{"compound": "polar o-phase (Pca21) ZrO2 containing uncompensated O vacancies at a site concentration of 3.12%", "system": "0% biaxially strained (001) film, modeled with a cell of Zr32O62", "method": "r2SCAN+rVV10", "density [g/cm³]": 6.011, "effective polar phonon frequency [cm-1]": 312}
{"compound": "Cl + Zr system (two neutral atoms in free space)", "system": "b = 0 trajectory on the lowest electronic state found, as a function of relative translational energy", "method": "scalar-relativistic MP2", "remark": "not checked against measurements", "distance of closest approach (at 10 eV) [Å]": 1.527, "distance of closest approach (at 30 eV) [Å]": 1.324, "distance of closest approach (at 100 eV) [Å]": 1.046, "distance of closest approach (at 300 eV) [Å]": 0.795, "distance of closest approach (at 1000 eV) [Å]": 0.541, "distance of closest approach (at 3000 eV) [Å]": 0.3694}
{"compound": "non-crystalline InGaZnO4 with 6.9 surface OH groups per square nanometer", "system": "reaction MoO2Cl2 → MoO2Cl* + Cl* at a full inhibitor layer of aniline (bound by aniline + OH* → C6H6N* + H2O; 4.3 per nm²), 1.16 nm² supercell", "method": "r2SCAN+rVV10", "remark": "not checked against measurements; an unconfirmed saddle; one patch of a glass that a learned potential made; the slab has a lower form", "transition-state energy (relative to the separated reactants) [eV]": 0.04, "activation barrier (from the adsorbed state) [eV]": 0.67}
{"compound": "gaseous MoO2Br⁺", "system": "singlet, cation of: bromodioxomolybdenum", "method": "ωB97X-D3(BJ)", "Hirshfeld charge on the Mo atom [e]": 1.24, "Hirshfeld charge on each O atom [e]": -0.17, "Hirshfeld charge on the Br atom [e]": 0.10}
{"compound": "gas-phase dissociative electron attachment e⁻ + Ta(NEt)Cl3 → Ta(NEt)Cl2 + Cl⁻", "method": "PBE0-D3(BJ)//ωB97X-D3(BJ)", "remark": "not checked against measurements", "thermochemical threshold energy at 0 K [eV]": 1.37}
{"compound": "gas-phase reaction Hf(CH3)2Cp2 + SiH(OSiH3)3 → Hf(Si(OSiH3)3)(CH3)2Cp + CpH", "system": "second reactant: a molecular model of a hydride; surface modeled: silica", "method": "PW6B95-D3(BJ)//ωB97X-D3(BJ)", "remark": "not checked against measurements", "reaction enthalpy at 298 K [kJ/mol]": 214.9}
{"compound": "face-centered cubic Rh", "system": "defect pair of a Ga substitutional and a Rh vacancy, in the most stable geometry along its diffusion pathway", "method": "RPBE", "remark": "the same calculation in PBEsol missed its lab check", "lowest principal value of the elastic dipole (positive if it expands the crystal) [eV]": -6.5, "middle principal value of the elastic dipole (positive if it expands the crystal) [eV]": -6.3, "highest principal value of the elastic dipole (positive if it expands the crystal) [eV]": -6.1}
{"compound": "NH3 adsorbed on Ru(0001) precovered with 1.9 chd per nm²", "system": "1.59 nm² cell, chd: 1,3-cyclohexadiene", "method": "rev-vdW-DF2", "net Bader charge on the adsorbate [e]": 0.10, "work function change on adsorption [eV]": -0.17, "highest harmonic wavenumber of the adsorbate [cm-1]": 3420}
{"compound": "slab model of the tetragonal ZrO2 (110) surface (P42/nmc, free-standing, 6 cation layers)", "system": "orientation given for a 3.6 × 3.6 × 5.2 Å bulk cell, excess oxygen bound as peroxide, 2 O per 26 Å² cell on each surface", "method": "one-shot HSE06 on r2SCAN+rVV10 orbitals and geometries", "remark": "not checked against measurements; the k-mesh can miss a band edge", "ionisation energy (mean of both faces) [eV]": 7.96, "electron affinity (mean of both faces) [eV]": 3.27, "calculated band gap (counting any surface states) [eV]": 4.7}
{"compound": "a shorted capacitor of tetragonal (P4mm) BaTiO3 (001) between RuO2-ended SrRuO3(001) electrodes", "system": "17 cation planes thick, ending in BaO, cubic perovskite SrRuO3 strained to fit the film, abrupt single-domain model, with Pb in place of all the outermost cations at its top interface, polarized toward the top interface, planes counted from the interface that the polarization points away from", "method": "r2SCAN+rVV10", "remark": "not checked against measurements", "out-of-plane polar cation-anion offset in cation plane 7 [Å]": 0.07, "out-of-plane polar cation-anion offset in cation plane 8 [Å]": 0.09, "out-of-plane polar cation-anion offset in cation plane 9 [Å]": 0.07, "out-of-plane polar cation-anion offset in cation plane 10 [Å]": 0.09, "out-of-plane polar cation-anion offset in cation plane 11 [Å]": 0.07, "out-of-plane polar cation-anion offset in cation plane 12 [Å]": 0.09}
{"compound": "cubic InP", "space_group": "F-43m", "system": "1/2[1-10](111) slip, shuffle-set slip, in-plane biaxial strain of +2% (positive = tensile)", "method": "DFT-r2SCAN", "remark": "not checked against measurements", "unstable stacking fault energy (relaxed only along the normal) [mJ/m²]": 1065, "fraction of the slip at the energy's maximum (relaxed only along the normal)": 0.5, "greatest restoring stress (relaxed only along the normal) [GPa]": 8.41}
{"compound": "PF3* on Co(0001)", "method": "rev-vdW-DF2", "shortest bond from adsorbate P to surface Co [Å]": 2.06, "F-P bond length within the adsorbate [Å]": 1.59}
{"compound": "bare cubic TaN(100), distorted", "system": "C atom (bonded to 3 H and Al, and to Ta of the surface; one of 2 alike) of intact adsorbed AlMe3, coverage 0.65 per nm²", "method": "RPBE ΔSCF on r2SCAN+rVV10 geometries", "remark": "its lab check passed, but had no case like this; the thin slab distorts; the surface is metastable, as it has a lower form; the slab is probably too thin, so it may be 0.4 eV off", "core-level C 1s binding energy (from the Fermi level, calibrated to one measured line) [eV]": 284.67}
{"compound": "B at the Σ7 (321)[-111] symmetric tilt grain boundary in bcc Mo", "system": "most stable interstitial site, one solute atom per 0.93 nm²", "method": "DFT-r2SCAN", "remark": "this method missed its lab check", "segregation energy from an interstitial site in bulk Mo (negative if bound) [eV]": -2.86}
{"compound": "a free-standing (112) film of 8 cation layers cut from tetragonal (P42/nmc) Hf0.5Zr0.5O2", "system": "indexed on a 3.6 × 3.6 × 5.2 Å cell, Hf and Zr in alternate planes, with 4 H2O taken up on each face per 37 Å² cell", "method": "one-shot HSE06 on r2SCAN+rVV10 orbitals and geometries", "remark": "the same calculation in r2SCAN+rVV10 missed its lab check; it may have no barrier to the lower form; rough, as the bare film leaves this phase; only metastable", "energy change from the bare film (per H2O taken up, negative if favorable) [eV]": -1.026}
{"compound": "amorphous Ta36Si14N50 with one added Zn atom", "system": "optimized from starting points in the largest free-volume pockets, avg. over sites", "method": "RPBE on r2SCAN geometries", "remark": "not checked against measurements; a learned potential made the glass; the glass settled further at some sites", "solution energy (against bulk Zn) [eV]": 0.98}
{"compound": "low quartz (SiO2)", "system": "defect pair of a C substitutional on Si and an O interstitial, charge -1, spin 1/2, about C1 symmetry, nucleus: C with 4 O at 1.32 to 1.42 Å, part of the defect, 2.77 Å from the atom with the most spin", "method": "r2SCAN on HSE06 geometries", "remark": "this charge is never the stable one; in a test radical the isotropic part was over 25% off the all-electron value", "isotropic ¹³C hyperfine coupling a [MHz]": -6.57, "axial ¹³C hyperfine coupling b (A∥ = a + 2b) [MHz]": 1.17}
{"compound": "hydroxylated m-HfO2(-111) with 2.3 terminal and 2.3 bridging OH groups per nm²", "system": "reaction O-H* + Hf(MeCp)2Me(OMe) → O-Hf(MeCp)Me(OMe)* + MeCpH (first ligand exchange), 1.31 nm² surface cell", "method": "r2SCAN+rVV10", "remark": "not checked against measurements", "adsorption energy before reaction (negative if bound) [eV]": -1.59, "reaction energy (from the separated reactants to the separated products) [eV]": -1.73, "reaction energy (from the separated reactants to the separated products, at the best site found) [eV]": -2.22, "reaction energy (from the separated reactants to the adsorbed products, before desorption) [eV]": -2.26, "desorption energy of the gaseous product [eV]": 0.54}
{"compound": "SiCl4 adsorbed on Si-terminated hexagonal MoSi2(10-11)", "method": "r2SCAN+rVV10//rev-vdW-DF2", "remark": "the same calculation in rev-vdW-DF2 missed its lab check on binding energies", "harmonic free energy of adsorption at 10 Pa (200 °C) [eV]": 0.74, "harmonic free energy of adsorption at 10 Pa (300 °C) [eV]": 0.97, "harmonic free energy of adsorption at 10 Pa (400 °C) [eV]": 1.20}
{"compound": "SiF3CH3 adsorbed on the Si-terminated NbSi2(10-12) surface", "method": "rev-vdW-DF2", "remark": "this method missed its lab check on binding energies", "harmonic free energy of adsorption at 10 Pa (200 °C) [eV]": 0.82, "harmonic free energy of adsorption at 10 Pa (300 °C) [eV]": 1.04, "harmonic free energy of adsorption at 10 Pa (400 °C) [eV]": 1.26}
{"compound": "parallel bilayer WSe2 on the sliding pathway with initial state AbA BcB and final state AbA CaC", "system": "+1% in-plane biaxial strain, sites labeled bottom to top, uppercase for anions and lowercase for cations", "method": "optB86b-vdW", "remark": "not checked against measurements; sensitive to the choice of valence shells", "energy of a shear domain wall (Frenkel-Kontorova model) [eV/nm]": 0.921, "energy of a tensile domain wall (Frenkel-Kontorova model) [eV/nm]": 1.442, "width of a tensile domain wall (Frenkel-Kontorova model) [nm]": 6.24}
{"compound": "cyclo[CH2CH2CH2CHCH](ads) on Ir(211)", "method": "rev-vdW-DF2", "zero-point energy change on adsorption [eV]": -0.02, "net Bader charge on the adsorbate [e]": -0.07, "work function change on adsorption (one adsorbate per 1.09 nm²) [eV]": -0.77, "highest harmonic wavenumber of the adsorbate [cm-1]": 3046}
{"compound": "oxygen vacancy in amorphous In–Ga–Zn–O (In:Ga:Zn = 1:3:6)", "system": "sample #1, 154 atoms", "method": "DD-PBE0", "remark": "a learned potential made the glass; not checked against measurements", "long-range migration barrier from the deepest site (charge +2) [eV]": 1.86}
{"compound": "P21/c monoclinic HfO2 with 6.25% Gd and 6.25% Sc cation-site substitution and 3.12% compensating O-site vacancies", "system": "0 GPa, Hf28Gd2Sc2O62 quasirandom supercell, single configuration", "method": "DFT-r2SCAN", "remark": "not checked against measurements", "energy relative to the polar Pca21 phase [meV per formula unit]": -47.2}
{"compound": "gas-phase reaction ScCl3(SMe2) → ScCl3 + Me2S", "method": "a collision-limit estimate on CCSD(T)//PBE0-D3(BJ)", "remark": "not checked against measurements", "log10 of an upper bound on the high-pressure rate constant in s⁻¹ (200 °C)": 2.9, "log10 of an upper bound on the high-pressure rate constant in s⁻¹ (300 °C)": 5.5, "log10 of an upper bound on the high-pressure rate constant in s⁻¹ (400 °C)": 7.3}
{"compound": "Ar + As system (two neutral atoms in free space)", "system": "lowest potential curve found, separated-atom asymptote set to zero", "method": "scalar-relativistic r2SCAN", "remark": "not checked against measurements", "interaction energy (0.2 Å apart) [eV]": 11017.3, "interaction energy (0.25 Å apart) [eV]": 6745.2, "interaction energy (0.3 Å apart) [eV]": 4366.6, "interaction energy (0.35 Å apart) [eV]": 2983.2, "interaction energy (0.4 Å apart) [eV]": 2136.9, "interaction energy (0.45 Å apart) [eV]": 1575.9}
{"compound": "the aqueous cleavage of the Si-O bond of SiF-O at a corner of the cube Si8O12, whose other corners bear H (a cluster model of SiO2) by H3PO4", "system": "3 further explicit waters, etchant at 1 mol/L, associative path", "method": "ωB97M-V/C-PCM//B3LYP-D4", "remark": "this method missed its lab check", "Gibbs energy barrier at 25 °C (largest rise from the reactants or any minimum reached first) [kJ/mol]": 84.3, "log10 of the Eyring rate per bond in s⁻¹ (25 °C, 1 mol/L of etchant)": -2.0}
{"compound": "SiI3OH adsorbed on Si-terminated tetragonal WSi2(112)", "method": "r2SCAN+rVV10//rev-vdW-DF2", "remark": "the same calculation in rev-vdW-DF2 missed its lab check on binding energies", "harmonic free energy of adsorption at 10 Pa (200 °C) [eV]": 0.53, "harmonic free energy of adsorption at 10 Pa (300 °C) [eV]": 0.82, "harmonic free energy of adsorption at 10 Pa (400 °C) [eV]": 1.10}
{"compound": "anatase TiO2", "space_group": "I4_1/amd", "system": "Ba substitutional on Ti", "method": "r2SCAN with HSE06 band edges", "zero phonon line (electron capture at charge -1) [eV]": 2.09, "relaxation energy (electron capture at charge -1) [eV]": 1.47, "mean phonon energy (electron capture at charge -1) [meV]": 66, "classical barrier to nonradiative capture (electron capture at charge -1) [eV]": 0.06}
{"compound": "cubic Si", "space_group": "Fd-3m", "system": "biaxial tension, εxx = εyy, σzz = 0, z ⊥ (111)", "method": "DFT-r2SCAN", "mean in-plane true stress (at 12% biaxial strain) [GPa]": 16.9, "mean in-plane true stress (at 14% biaxial strain) [GPa]": 17.8, "mean in-plane true stress (at 16% biaxial strain) [GPa]": 18.4, "mean in-plane true stress (at 18% biaxial strain) [GPa]": 18.7, "mean in-plane true stress (at 20% biaxial strain) [GPa]": 18.7, "mean in-plane true stress (at 22% biaxial strain) [GPa]": 18.5}
{"compound": "gas-phase dissociative electron attachment e⁻ + LaH(OMe)2 → LaH(OMe)⁻ + OCH3", "method": "ωB97M-V//ωB97X-D3(BJ)", "remark": "not checked against measurements", "thermochemical threshold energy at 0 K [eV]": 4.16}
{"compound": "aqueous oxidation of the Si-Si bond of SiH(OH)-SiH2 in the ring SiH(OH)(SiH2)3 (a cluster model of amorphous silicon) by HO2⁻", "system": "reactants plus 3 explicit H2O, etchant conc. 1 M, multistep oxidative route", "method": "DLPNO-CCSD(T)/CBS//B3LYP-D4 plus ωB97M-V/SMD solvation", "remark": "this method missed its lab check", "Gibbs energy barrier at 25 °C (largest rise from the reactants or any minimum reached first) [kJ/mol]": 27.2, "log10 of the Eyring rate per bond in s⁻¹ (25 °C, 1 mol/L of etchant)": 8.0}